formula & case & functional & remark & result \\
\hline
indium gallium oxide (amorphous, 1 In per 1 Ga) & O atom (bonded to 2 In and 2 Ga; 3.45 Å from the defect) at interstitial H (charge -1; as H on metal; nearest metals In at 1.8 Å, Ga at 2.9 Å, Ga at 3.0 Å, Ga at 3.2 Å and Ga at 3.3 Å) & HSE06 on r²SCAN geometries & such values missed their lab check; a learned potential made the glass; usually not the lowest form at this charge & ¹⁷O quadrupole coupling constant (C_Q) -3.70 MHz \\
indium zinc oxide (amorphous, 1 In per 5 Zn) & O atom (bonded to 5 Zn; to 4 Zn without the defect; 3.28 Å from the defect) at interstitial H (charge -1; as a hydroxyl; nearest metals Zn at 2.4 Å, Zn at 2.4 Å, Zn at 2.7 Å, Zn at 2.7 Å and Zn at 3.0 Å) & HSE06 on r²SCAN geometries & such values missed their lab check; a learned potential made the glass; it may ionize in a larger cell; metals trap two of the electrons, and in HSE06 such forms are almost never as stable as charge +1; includes a lasting rearrangement of the glass & ¹⁷O quadrupole coupling constant (C_Q) -2.07 MHz \\
amorphous In-Ga-Zn oxide (In:Ga:Zn = 3:2:1) & O atom (bonded to 2 In, 1 Ga and 1 Zn; 3.26 Å from the defect) at an O vacancy with one H 6.8 Å away (charge +1; as H on metal; the missing O was bonded to 2 In, 1 Ga and 1 Zn; the metals nearest to the vacant site are Zn at 1.9 Å, In at 1.9 Å, Ga at 2.3 Å, In at 2.5 Å and In at 3.4 Å) & HSE06 on r²SCAN geometries & such values missed their lab check; a learned potential made the glass; includes a lasting rearrangement of the glass & ¹⁷O quadrupole coupling constant (C_Q) 4.96 MHz \\
amorphous In-Ga-Zn-O (In:Ga:Zn = 2:1:3) & O atom (bonded to 1 Ga and 3 Zn; 3.18 Å from the defect) at an O vacancy (charge +2; the missing O was bonded to 3 In and 1 Zn; nearest metals In at 2.3 Å, In at 2.3 Å, In at 2.4 Å, Zn at 2.8 Å and Zn at 3.3 Å) & r²SCAN & such values missed their lab check; a learned potential made the glass & ¹⁷O quadrupole coupling constant (C_Q) 2.91 MHz; EFG asymmetry parameter η 0.59 \\
gallium zinc oxide (amorphous, 1 Ga per 1 Zn) & O atom (neighbours Ga at 1.84 Å (which has 3 O), Ga at 1.90 Å (4 O), Zn at 1.96 Å (4 O); 2.84 Å from the defect) at an O vacancy holding one H (charge +1; as H on metal; the missing O was bonded to 1 Ga and 3 Zn; nearest metals Ga at 1.9 Å, Zn at 2.1 Å, Zn at 2.7 Å, Ga at 2.8 Å and Zn at 3.1 Å) & LAK on r²SCAN geometries & such values missed their lab check; a learned potential made the glass & ¹⁷O quadrupole coupling constant (C_Q) 5.37 MHz; EFG asymmetry parameter η 0.59 \\
gallium zinc oxide (amorphous, 1 Ga per 2 Zn) & O atom (bonded to 1 Ga and 2 Zn; 3.13 Å from the defect) at interstitial H (charge -1; as a hydroxyl; nearest metals Ga at 2.4 Å, Zn at 2.4 Å, Zn at 2.5 Å, Zn at 2.6 Å and Zn at 2.7 Å) & LAK on r²SCAN geometries & such values missed their lab check; a learned potential made the glass; metals trap two of the electrons, and in HSE06 such forms are almost never as stable as charge +1 & ¹⁷O quadrupole coupling constant (C_Q) 4.57 MHz \\
In$_2$O$_3$ (amorphous) & O atom (neighbours In at 2.15 Å (which has 5 O), In at 2.16 Å (6 O), In at 2.25 Å (4 O), In at 2.34 Å (5 O); 2.33 Å from the defect) at an O vacancy (charge 0; the missing O was bonded to 4 In; nearest metals In at 1.7 Å, In at 2.2 Å, In at 2.3 Å, In at 2.6 Å and In at 3.8 Å) & r²SCAN & such values missed their lab check; a learned potential made the glass; it may ionize in a larger cell; includes a lasting rearrangement of the glass & ¹⁷O quadrupole coupling constant (C_Q) -2.90 MHz; EFG asymmetry parameter η 0.25 \\
indium zinc oxide (amorphous, 1 In per 2 Zn) & O atom (bonded to 1 In and 3 Zn; 3.13 Å from the defect) at an O vacancy (charge 0; the missing O was bonded to 1 In and 2 Zn; nearest metals Zn at 1.6 Å, Zn at 1.6 Å, In at 1.9 Å, Zn at 3.3 Å and Zn at 3.4 Å) & LAK on r²SCAN geometries & such values missed their lab check; a learned potential made the glass; the sign means little, as η is near 1 & ¹⁷O quadrupole coupling constant (C_Q) -2.86 MHz \\
amorphous Ga-Zn oxide (Ga:Zn = 1:5) & O atom (bonded to 1 Ga and 3 Zn; 2.75 Å from the defect) at an O vacancy (charge 0; the missing O was bonded to 1 Ga and 2 Zn; nearest metals Ga at 1.5 Å, Zn at 1.5 Å, Zn at 2.2 Å, Zn at 3.2 Å and Zn at 3.6 Å) & HSE06 on r²SCAN geometries & such values missed their lab check; a learned potential made the glass & ¹⁷O quadrupole coupling constant (C_Q) 2.35 MHz \\
indium gallium oxide (amorphous, 1 In per 5 Ga) & O atom (neighbours Ga at 1.86 Å (which has 4 O), Ga at 1.87 Å (5 O), In at 2.05 Å (5 O); 3.35 Å from the defect) at an O vacancy (charge 0; the missing O was bonded to 1 In and 2 Ga; nearest metals Ga at 1.3 Å, Ga at 1.4 Å, In at 2.6 Å, Ga at 3.3 Å and In at 3.7 Å) & LAK on r²SCAN geometries & such values missed their lab check; a learned potential made the glass & ¹⁷O quadrupole coupling constant (C_Q) 5.43 MHz; EFG asymmetry parameter η 0.55 \\
amorphous InGaZnO4 & O atom (neighbours Ga at 1.87 Å (which has 5 O), In at 1.99 Å (5 O), In at 2.17 Å (6 O); 2.56 Å from the defect) at an O vacancy (charge +2; the missing O was bonded to 2 In and 2 Ga; nearest metals In at 2.2 Å, Ga at 2.3 Å, Ga at 2.4 Å, In at 2.7 Å and Ga at 3.3 Å) & LAK on r²SCAN geometries & such values missed their lab check; a learned potential made the glass & ¹⁷O quadrupole coupling constant (C_Q) 4.80 MHz; EFG asymmetry parameter η 0.88 \\
indium gallium oxide (amorphous, 2 In per 1 Ga) & O atom (bonded to 2 In and 1 Ga; 2.51 Å from the defect) at interstitial H (charge +1; as a hydroxyl; nearest metals Ga at 2.4 Å, In at 2.6 Å, Ga at 2.9 Å, In at 2.9 Å and In at 3.1 Å) & HSE06 on r²SCAN geometries & such values missed their lab check; a learned potential made the glass & ¹⁷O quadrupole coupling constant (C_Q) 4.38 MHz \\